First-principles data

At the r2SCAN meta-GGA level, Ni7Pt2 in P-62m (remark: doubtful: the result may have an error that comes from the set-up or the analysis; without LO-TO splitting) shows a highest Γ-point phonon frequency of 263 cm⁻¹.